Within DFT (PBE), molybdenum(IV) oxide (MoO₂) in P4₂/mnm, tetragonal (in the unit cell of VO₂) is found to have an electronic DOS in a window of about ±0.2 eV centered on the Fermi energy of 0.551 states/eV per atom.